DFT results

DFT (r2SCAN) run on AsLaPd2Sb in P4/nmm finished: unscreened plasma frequency = 3.77 eV, Fermi velocity vF (rms) = 6.37 ×10⁵ m/s, ρ·λ = 22.5 ×10⁻¹⁶ Ω m², minimum plasma energy ħω_p = 2.40 eV, largest principal plasma frequency = 4.29 eV, ρ × λ (best axis) = 17.3 ×10⁻¹⁶ Ω m²
DFT (r2SCAN) run on CeZnAsO in P4/nmm finished: unscreened plasma frequency = 0.36 eV, Fermi velocity vF (rms) = 1.33 ×10⁵ m/s, ρ·λ = 698 ×10⁻¹⁶ Ω m², minimum plasma energy ħω_p = 0.16 eV, largest principal plasma frequency = 0.42 eV, ρ × λ (best axis) = 525 ×10⁻¹⁶ Ω m²
DFT (r2SCAN) run on Pd-Pt-Zn compound PdPt6Zn2 in C2/m finished: unscreened plasma frequency = 5.38 eV, Fermi velocity vF (rms) = 4.24 ×10⁵ m/s, ρ·λ = 8.19 ×10⁻¹⁶ Ω m², minimum plasma energy ħω_p = 4.73 eV, largest principal plasma frequency = 6.29 eV, ρ × λ (best axis) = 6.31 ×10⁻¹⁶ Ω m²
DFT (r2SCAN) run on Ca-Ga-Al compound Ca4GaAl3 in Pmm2 finished: unscreened plasma frequency = 4.10 eV, Fermi velocity vF (rms) = 6.22 ×10⁵ m/s, ρ·λ = 19.5 ×10⁻¹⁶ Ω m², minimum plasma energy ħω_p = 2.17 eV, largest principal plasma frequency = 6.12 eV, ρ × λ (best axis) = 9.77 ×10⁻¹⁶ Ω m²